DFT results

H-passivated 4H-SiC(112̄0), neutral N atom on C's site, lateral cell area of 1.07 nm²
functional: r2SCAN+rVV10
remark: includes a rearrangement of the surface
mean length of the N atom's bonds to the host (in the second atomic layer): 1.78 Å

hydrogen-terminated Si(001)-2×1 surface, neutral N atom on Si's site, lateral cell size 2.36 nm²
functional: r2SCAN+rVV10
remark: includes a rearrangement of the surface
mean length of the N atom's bonds to the host (in the top atomic layer): 1.98 Å
mean length of the N atom's bonds to the host (in the third atomic layer (between the dimer rows)): 1.84 Å
mean length of the N atom's bonds to the host (in the third atomic layer (under a dimer row)): 1.81 Å
mean length of the N atom's bonds to the host (in the fourth atomic layer (between the dimer rows)): 1.84 Å
mean length of the N atom's bonds to the host (in the fourth atomic layer (under a dimer row)): 1.83 Å
mean length of the N atom's bonds to the host (in the sixth atomic layer): 1.84 Å